Computed values

We ran HSE06-D3(BJ)//r2SCAN+rVV10 on the etch step (*Ge)(*GeH)(*Si)SiH + F2(g) → (*GeH)(*Si)SiHF + *GeF (F2 breaking the Si-Ge back bond) on H-covered Si0.5Ge0.5(100) surface (2×1, 1 H on each dimer atom) (initial d(Si–H) = 1.49 Å, d(Si–Si) = 2.36 Å, d(Si–Ge) = 2.40 and 2.45 Å at the reacting Si, 2.40 Å bond cleaved, 1.22 nm² supercell) (remark: its k-points omit Γ, so the gap may be too wide; one random arrangement of the alloy) and found that its calculated band gap of the thin slab before the reaction step, including surface states is 2.07 eV, its slab HOMO energy vs. vacuum before the reaction step is -5.26 eV, its E_LUMO − E_vac of the slab before reaction is -3.19 eV, its calculated thin-slab band gap including surface states after the reaction step and removal of any gaseous product is 2.21 eV, its E_HOMO of the reacted slab (E_vac = 0, any gas product removed) is -5.61 eV and its position of the slab's lowest empty electronic level after the step and loss of any gaseous product (vacuum level set to zero) is -3.40 eV.
We ran HSE06-D3(BJ)//r2SCAN+rVV10 on the etch step (*Ge)2GeBr2 + HF(g) → (*Ge)GeBr2F + *GeH (HF breaking the Ge-Ge back bond; once the site has reacted with 1 Br2) on Br/Ge(100)-(2×1) with Br-Ge-Ge-Br dimers (cell area 1.28 nm²) (remark: includes the strain of a crowded layer; its k-points omit Γ, so the gap may be too wide; other bonds change too; the saddle covers only a later part of the step) and found that its calculated band gap of the thin slab at the transition state, including surface states is 1.32 eV.
When the reaction Si-H* + Si2Cl6 → Si-Si(SiCl3)Cl2* + HCl (ligand exchange on a hydrogen-ended surface; SiCl3 = trichlorosilyl) on Si(111), with one H on each top Si atom (1.15 nm² cell) is calculated with HSE06-D3(BJ)//r2SCAN+rVV10 (remark: its k-points omit Γ, so the gap may be too wide), the calculated thin-slab band gap including surface states before the reaction is 1.85 eV, the slab HOMO energy vs. vacuum before reaction is -5.28 eV, the vacuum-referenced LUMO level of the slab prior to the reaction is -3.43 eV, the calculated thin-slab band gap including surface states at the transition state is 1.83 eV, the calculated thin-slab band gap including surface states after the reaction and removal of any gaseous product is 1.85 eV and the post-reaction HOMO level of the slab relative to E_vac (any gaseous by-product removed) is -5.74 eV.
When the etch step (*O)3Si(OH) + HCl(g) → (*O)2SiCl(OH) + *OH (HCl breaking the Si-O back bond) on amorphous SiO2 with 1.4 × 10¹⁴ free OH groups/cm² (initial d(Si-O) = 1.62, 1.64, 1.64, 1.66 Å at the reacting Si, 1.66 Å bond broken, cell area 1.45 nm²) is calculated with HSE06-D3(BJ)//r2SCAN+rVV10 (remark: one patch of a glass that a learned potential made; one site of one small amorphous model; other bonds change too; the surface is metastable, as it has a lower form), the calculated band gap of the thin slab at the transition state, including surface states is 6.03 eV and the calculated thin-slab band gap including surface states with the products adsorbed is 7.02 eV.
When the etch step (*N)2(*NH)Si(OH) + HF(g) + HF(g) → (*N)2SiF(OH)···*NH2 + HF(g) (HF adding across the Si-N back bond (to *NH), with a second HF as the proton's relay) on β-Si3N4(0001) with surface group densities of 6.0 nm⁻² for OH and 6.0 nm⁻² for NH (cell area 1.50 nm²) is calculated with HSE06-D3(BJ)//r2SCAN+rVV10 (remark: one edge is a state of the slab's back; the surface is metastable, as it has a lower form), the calculated band gap of the thin slab before the reaction step, including surface states is 5.02 eV, the slab HOMO energy vs. vacuum before the reaction step is -7.26 eV, the E_LUMO − E_vac of the slab before reaction is -2.24 eV, the calculated thin-slab band gap including surface states after the reaction step and removal of any gaseous product is 5.02 eV, the E_HOMO of the reacted slab (E_vac = 0, any gas product removed) is -6.86 eV and the position of the slab's lowest empty electronic level after the step and loss of any gaseous product (vacuum level set to zero) is -1.84 eV.
When the etch step CH3F(g) → CH3 (on 1 O) + F (on 1 Mg) (CH3F breaking its C-F bond) on (100) face of MgO with no preadsorbed species (cell area 1.41 nm²) is calculated with HSE06-D3(BJ)//r2SCAN+rVV10, the calculated band gap of the thin slab before the reaction step, including surface states is 4.86 eV, the slab HOMO energy vs. vacuum before the reaction step is -6.12 eV, the E_LUMO − E_vac of the slab before reaction is -1.26 eV, the calculated band gap of the thin slab at the transition state, including surface states is 3.50 eV and the calculated thin-slab band gap including surface states with the products adsorbed is 4.92 eV.
When the etch step (*NH)2(*O)Si(OH) + H2O(g) → (*NH)(*O)Si(OH)2 + *NH2 (H2O breaking the Si-N back bond) on amorphous Si2N2O with 1.7 NH2, 3.4 OH and 3.4 NH per nm² (at the Si that starts bonded to O at 1.62, O at 1.66, N at 1.70 and N at 1.73 Å, whose 1.73 Å bond breaks, 1.18 nm² cell) is calculated with HSE06-D3(BJ)//r2SCAN+rVV10 (remark: one patch of a glass that a learned potential made; one site of one small amorphous model; the surface is metastable, as it has a lower form), the calculated band gap of the thin slab before the reaction step, including surface states is 5.19 eV, the slab HOMO energy vs. vacuum before the reaction step is -6.25 eV and the E_LUMO − E_vac of the slab before reaction is -1.06 eV.
When the reaction OH* → O* + H* (decomposition of an adsorbed fragment; the group's H moves to a surface N atom that is three or more bonds from its site, and its O atom bonds to a surface Al atom that is two bonds from its site) at two bonded surface atoms (Al-OH and N-H) on otherwise clean AlN(11-20) (cell area 1.07 nm²) is calculated with r2SCAN+rVV10 (remark: its k-points omit Γ, so the gap may be too wide), the calculated thin-slab band gap including surface states before the reaction is 3.44 eV, the calculated thin-slab band gap including surface states at the transition state is 3.70 eV and the calculated band gap of the thin slab with adsorbed products (surface states included) is 3.30 eV.